Calculated properties

formula; symmetry; case; method; remark; result
TiTaPt2AlCu3; Pmm2; -; GGA-PBEsol; -; electronic density of states near the Fermi level (within about 0.4 eV) 0.614 states/eV per atom
BaNb5O8; P4/m; neutral Nb monovacancy (5-fold site), supercell size: 28 atoms; r²SCAN; -; electronic density of states near the Fermi level (within about 0.4 eV) 0.213 states/eV per atom
Mg6IrZn; I4/mmm; Cd-on-Zn substitution, 1 in every 9 substituted; optB88-vdW; -; electronic density of states near the Fermi level (within about 0.4 eV) 0.298 states/eV per atom
ScNi6P4; P-6m2; -; DFT-LDA; -; electronic density of states near the Fermi level (within about 0.4 eV) 0.540 states/eV per atom
Mn2CoB2; Cmmm; Ni substituting for Mn, 8.33% Ni; HSE; -; "electronic density of states near the Fermi level (within about 0.4 eV) 0.237 states/eV per atom; spin polarisation of the electronic states near the Fermi level 21.58 %; total spin magnetic moment of the cell 42.23 Bohr magnetons; largest atomic spin magnetic moment 3.077 Bohr magnetons"
Ca5Ge3; I4/mcm; -; AM05; -; electronic density of states near the Fermi level (within about 0.4 eV) 0.529 states/eV per atom
Ir4Rh; R-3m; neutral O interstitial, supercell size: 35 atoms; r²SCAN; -; electronic density of states near the Fermi level (within about 0.4 eV) 0.949 states/eV per atom
MgIr2In; P4/mmm; -; r²SCAN; -; electronic density of states near the Fermi level (within about 0.4 eV) 0.309 states/eV per atom
YAuAgGa; Imm2; -; rev-vdW-DF2; -; electronic density of states near the Fermi level (within about 0.4 eV) 0.367 states/eV per atom
Mo2VSe6; Cm; -; vdW-DF-C09; -; electronic density of states near the Fermi level (within about 0.4 eV) 0.421 states/eV per atom
In2GaAs2Sb; P-3m1; Al-on-Ga substitution, 1 in every 4 substituted; HSE03; -; electronic density of states near the Fermi level (within about 0.4 eV) 0.397 states/eV per atom
PuOsB4; Cmmm; neutral Pu monovacancy, supercell size: 24 atoms; r²SCAN; not the ground state; "electronic density of states near the Fermi level (within about 0.4 eV) 0.352 states/eV per atom; spin polarisation of the electronic states near the Fermi level 52.04 %; total spin magnetic moment of the cell 13.31 Bohr magnetons; largest atomic spin magnetic moment 4.544 Bohr magnetons"
V2Mo7; P-3m1; neutral N interstitial, supercell size: 36 atoms; GGA-PBEsol; -; electronic density of states near the Fermi level (within about 0.4 eV) 0.602 states/eV per atom
MoSi7C8; I-4m2; Sb-on-Si substitution (site 1 of 2), 1 in every 14 substituted; r²SCAN; -; "electronic density of states near the Fermi level (within about 0.4 eV) 0.168 states/eV per atom; spin polarisation of the electronic states near the Fermi level -3.79 %; total spin magnetic moment of the cell 4.101 Bohr magnetons; largest atomic spin magnetic moment 1.118 Bohr magnetons"
PtAuAl4; P4/mmm; -; DFT-LDA; -; electronic density of states near the Fermi level (within about 0.4 eV) 0.362 states/eV per atom
YbRh2; Fd-3m; neutral Rh on the Yb site, supercell size: 24 atoms; GGA-PBEsol; doubtful; "electronic density of states near the Fermi level (within about 0.4 eV) 3.951 states/eV per atom; total spin magnetic moment of the cell 3.359 Bohr magnetons"